Computed values

When La<sub>2</sub>MnSi (lanthanum manganese silicide) (Amm2) is calculated with r²SCAN, the closest Mn–Si contact distance is 2.59 angstrom and the closest La–Mn contact distance is 3.19 angstrom.

We ran r²SCAN on CdO (P63mc) and found that its closest Cd–O contact distance is 2.19 angstrom.

When NaCaPuF<sub>6</sub> (sodium calcium plutonium fluoride) (P3) is calculated with r2SCAN+U, the closest Na–F contact distance is 2.31 angstrom, the closest Ca–F contact distance is 2.36 angstrom and the closest Pu–F contact distance is 2.38 angstrom.

We ran r²SCAN on Sc(BH4)3 (Fm-3c) and found that its closest B–H contact distance is 1.22 angstrom and its closest Sc–H contact distance is 2.18 angstrom.

When intermetallic ScGa<sub>4</sub> (Imma) is calculated with r²SCAN, the d<sub>NN</sub>(Ga–Ga) is 2.56 angstrom and the closest Sc–Ga contact distance is 2.86 angstrom.

We ran r2SCAN+U on Li4NiFeO6 (C2) and found that its closest Ni–O contact distance is 1.86 angstrom, its closest Fe–O contact distance is 1.87 angstrom and its closest Li–O contact distance is 1.99 angstrom.

We ran r²SCAN on intermetallic Sc<sub>3</sub>ZrIn (C2/m) and found that its d<sub>NN</sub>(Zr–Zr) is 2.97 angstrom and its closest Sc–In contact distance is 3.05 angstrom.

We ran r²SCAN on FrGeF<sub>5</sub> (Imma) and found that its closest Ge–F contact distance is 1.76 angstrom and its closest Fr–F contact distance is 3.10 angstrom.

When YCo<sub>2</sub>ZnGe<sub>2</sub> (yttrium cobalt zinc germanide) (P-3m1) is calculated with r²SCAN, the closest Co–Ge contact distance is 2.40 angstrom, the closest Co–Zn contact distance is 2.49 angstrom and the closest Y–Ge contact distance is 2.95 angstrom.

When intermetallic Y<sub>3</sub>RuSn<sub>2</sub> (Pnma) is calculated with r²SCAN, the closest Ru–Sn contact distance is 2.71 angstrom and the closest Y–Ru contact distance is 2.86 angstrom.

We ran r²SCAN on intermetallic MoNiPd (Imm2) and found that its closest Mo–Pd contact distance is 2.60 angstrom and its closest Mo–Ni contact distance is 2.62 angstrom.

We ran r2SCAN+rVV10 on CsRbSn<sub>2</sub>As<sub>2</sub> (cesium rubidium tin arsenide) (P3m1) and found that its closest Sn–As contact distance is 2.74 angstrom, its closest Rb–As contact distance is 3.40 angstrom and its closest Cs–As contact distance is 3.53 angstrom.

When intermetallic Ca<sub>5</sub>Au<sub>4</sub>Ga (P4/mmm) is calculated with r²SCAN, the closest Ca–Au contact distance is 3.11 angstrom and the closest Ca–Ga contact distance is 3.17 angstrom.

We ran r²SCAN on Sc3Zr13 (Amm2) and found that its closest Sc–Zr contact distance is 3.15 angstrom and its d<sub>NN</sub>(Zr–Zr) is 3.16 angstrom.

When CsNiH<sub>3</sub> (cesium nickel hydride) (P6<sub>3</sub>/mmc) is calculated with r²SCAN, the closest Ni–H contact distance is 1.68 angstrom and the closest Cs–H contact distance is 3.15 angstrom.

When CsCuScS<sub>3</sub> (cesium copper scandium sulfide) (Cmcm) is calculated with r²SCAN, the closest Cu–S contact distance is 2.27 angstrom, the closest Sc–S contact distance is 2.59 angstrom and the closest Cs–S contact distance is 3.56 angstrom.

We ran r²SCAN on Pb<sub>3</sub>O<sub>5</sub> (lead oxide) (Cmce) and found that its closest Pb–O contact distance is 2.06 angstrom.

We ran r2SCAN+rVV10 on Li<sub>2</sub>Mg(SeO<sub>3</sub>)<sub>2</sub> (P-3) and found that its closest Se–O contact distance is 1.70 angstrom, its closest Li–O contact distance is 1.91 angstrom and its closest Mg–O contact distance is 2.09 angstrom.

When Ba<sub>2</sub>PdCl<sub>6</sub> (barium palladium chloride) (P2<sub>1</sub>/c) is calculated with r2SCAN+rVV10, the closest Pd–Cl contact distance is 2.31 angstrom and the closest Ba–Cl contact distance is 3.03 angstrom.

We ran r2SCAN+U on SmBiNi2O6 (R3) and found that its closest Ni–O contact distance is 2.02 angstrom, its closest Bi–O contact distance is 2.12 angstrom and its closest Sm–O contact distance is 2.26 angstrom.

We ran r²SCAN on intermetallic YScRhIr (F-43m) and found that its closest Sc–Rh contact distance is 2.87 angstrom, its closest Y–Ir contact distance is 2.87 angstrom and its closest Y–Rh contact distance is 2.87 angstrom.

When intermetallic YMgPd<sub>4</sub>Ga<sub>2</sub> (P4/mmm) is calculated with r²SCAN, the closest Mg–Pd contact distance is 2.70 angstrom, the closest Pd–Ga contact distance is 2.70 angstrom and the closest Y–Pd contact distance is 2.85 angstrom.

We ran r²SCAN on SrScO(AsO<sub>4</sub>) (C2/c) and found that its closest As–O contact distance is 1.69 angstrom, its closest Sc–O contact distance is 1.96 angstrom and its closest Sr–O contact distance is 2.35 angstrom.

When CaPd<sub>7</sub>As<sub>2</sub> (calcium palladium arsenide) (I4/mmm) is calculated with r²SCAN, the closest Pd–As contact distance is 2.46 angstrom and the closest Ca–Pd contact distance is 2.88 angstrom.